First-principles data

According to r2SCAN molecular dynamics, the recoil ejection of H2O from the surface of rearranged form of bare monoclinic HfO2(001), then modified (added HCl: 11.4 per nm²) (kick along the outward normal to the group H2O as a whole, which has 1 O-Hf bond to the surface and whose O lies 2.31 Å below the highest atom, 1.06 nm² cell at 0 K, one trajectory after a recoil of 1.796 eV) (remark: may be off, as the trajectory didn't conserve energy well) has a H2O displacement along the outward normal at t = 11.8 fs of 0.51 Å, a H2O displacement along the outward normal at t = 25.3 fs of 1.04 Å, a H2O displacement along the outward normal at t = 40.3 fs of 1.52 Å, a H2O displacement along the outward normal at t = 59.8 fs of 2.02 Å, a H2O displacement along the outward normal at t = 85.3 fs of 2.51 Å and a H2O displacement along the outward normal at t = 119.8 fs of 3.02 Å.